Computed values

Q: What does harmonic transition-state theory on r²SCAN+rVV10//rev-vdW-DF2 give for decomposition of adsorbed CH3C to adsorbed CH3 and adsorbed atomic carbon on the Ir(111) surface (remark: the same calculation in rev-vdW-DF2 missed its lab check on barriers)?
A: The log10 kf(200 °C) in s⁻¹ is -4.9, the log10 kf(300 °C) in s⁻¹ is -1.7, the log10 kf(400 °C) in s⁻¹ is 0.6 and the 300 °C reverse rate constant per site at unit coverages, log10(k/s⁻¹) is 4.8.

Task: estimate the DFT-r2SCAN result for the (N_Si + V_Si) complex in elemental silicon (charge 0, Cs symmetry, local vibrational mode: the highest of 2).
Answer: kinetic energy distribution (KED) fraction for the N atom in the defect 0.79, fraction of the mode's kinetic energy on a Si atom 1.84 Å from the defect's N atom (larger fraction of 2 such atoms) 0.09, lower of the kinetic energy distribution (KED) fractions for the 2 silicon atoms 1.84 Å from the defect's nitrogen 0.09 and tilt of the defect N atom's oscillation direction away from ⟨110⟩ 0 degrees

Task: estimate the r²SCAN+rVV10 result for clean GaP(110) with adsorbed HF (coverage 0.80 × 10¹⁴ cm⁻², molecular state).
Answer: deformation energy of the substrate 0.11 eV, adsorbate preparation energy 0.08 eV, interaction energy between the deformed adsorbate and the deformed surface -0.86 eV, non-local van der Waals contribution to the adsorption energy -0.08 eV, ZPE change on adsorption 0.04 eV and highest harmonic ν̃ of the adsorbate 2916 1/cm

Q: What does PBE0-D3(BJ) give for the gas-phase reaction GaCl2(O2CH) → GaCl2 + O2CH?
A: The R(Ga-O_LG) in the reactant, LG = leaving group is 1.989 Å, the total Wiberg-Mayer bond order to the leaving ligand is 0.82, the Bader fragment charge of the leaving ligand before dissociation is -0.64 e and the electronic bond dissociation energy without fragment relaxation is 449 kJ/mol.